Calculated properties

When Sr2AgGeSi2 [Fmmm] is calculated with r2SCAN, the unit-cell edge length a is 8.536 angstrom, the lattice parameter b is 9.279 angstrom and the c lattice constant is 14.75 angstrom.
We ran HISS on Ti2RuAu intermetallic [P4/mmm] and found that its density of states within about 0.4 eV of the Fermi energy is 0.638 states/eV per atom.
We ran r2SCAN on Ag_Pt in platinum boride Pt2B [P63/mmc] (substituted fraction x = 1/16) and found that its unit-cell edge length a is 2.949 angstrom, its c lattice constant is 10.30 angstrom, its average of the 3 shortest interatomic distances from the doping site is 2.447 angstrom and its relative change in mean atomic volume is 1.078 %.
When Ti substituting for Ta in TaNbW4 [P-3m1] (1 in 6) is calculated with r²SCAN+SOC, the density of states within about 0.4 eV of the Fermi energy is 0.524 states/eV per atom.
We ran r2SCAN on MgZn5S5Te [P3m1] and found that its unit-cell edge length a is 3.928 angstrom and its c lattice constant is 19.34 angstrom.
When SrAu4ZnIn intermetallic [I-4m2] is calculated with r2SCAN, the unit-cell edge length a is 7.160 angstrom and the c lattice constant is 5.523 angstrom.
When Ti_Al^× (site 1 of 3) in Y2TiPt3Al4 intermetallic [P-4m2] (30-atom supercell) is calculated with r2SCAN, the average outward relaxation of the first-neighbor shell around the defect is 0.005 angstrom and the largest displacement of a host atom is 0.050 angstrom.
We ran r²SCAN+D3(BJ) on Te_I (3-fold site) in strontium iodide (SrI2) [Pbca] (substituted fraction x = 1/16) and found that its net spin magnetisation per cell is 1 μ_B.
We ran optB88-vdW on I_Se (site 3 of 7) in Nb2W2Se7Te [P1] (substituted fraction x = 1/14) (remark: doubtful: it includes the strain energy of another functional's geometry) and found that its ΔE_sub is 0.24 eV.
When Mg4Ag3In intermetallic [P4/mmm] is calculated with r²SCAN+SOC, the density of states within about 0.4 eV of the Fermi energy is 0.254 states/eV per atom.
When Ge substituting for Al in CoPt2Al [I4/mmm] (1 in 8) is calculated with PBEsol+DMFT, the long-time d-shell moment in the paramagnet (maximum over sites) is 1.553 μ_B and the largest instantaneous d-shell magnetic moment is 1.839 μ_B.
We ran r2SCAN on Au3Al intermetallic [Fmmm] and found that its volume is 16.7 Å3/atom.
When Au4Ag2Li2Cd [C2/m] is calculated with optPBE-vdW (remark: doubtful: it includes the strain energy of another functional's geometry), the formation energy is -0.30 eV per atom.
When Te_Se in La2AsSe [P4/mmm] (substituted fraction x = 1/8) is calculated with HSE06, the density of states within about 0.4 eV of the Fermi energy is 0.303 states/eV per atom.
When the titanium cobalt iridium germanide Ti2CoIrGe2 [Pmc21] is calculated with PBEsol, the formation energy is -0.72 eV per atom.
We ran r2SCAN on the (110) surface of ScAuZnIn [F-43m] (4.7 Å film) and found that its work function is 4.17 eV.